Crystal & Space group & Case & Theory & Result & measured \\
\hline
SnSe & P21/m & -3% uniaxial strain along [100], other dimensions held & HISS+SOC & calculated smallest valence-to-conduction band gap at the same k-point 0.940 eV; harmonic mean of the directional hole effective masses 0.126 m₀ & unstrained SnSe (Pnma): smallest direct gap = 1.3 eV; unstrained SnSe (orthorhombic, Pnma): hole mass = 0.15 m_e (density-of-states) \\
triclinic C$_{12}$H$_{12}$N$_2$S$_2$ & P$\bar{1}$, #2 & - & rVV10 & calculated smallest valence-to-conduction band gap at the same k-point 2.313 eV & - \\